crystal & symmetry & functional & remark & mixing energy relative to TiNbTe and TiTaTe in the P4/nmm structure [meV atom⁻¹] \\
\hline
ordered TiTa0.75Nb0.25Te & I4mm, no. 107 & MACE-MPA-0 (machine-learned potential) & doubtful: it includes the strain energy of another functional's geometry & -1.881 \\